| formula | symmetry | case | method | work function Φ [eV] |
|---|---|---|---|---|
| HoCd3Pb | Imma | (001) surface | DFT-r2SCAN | 3.90 |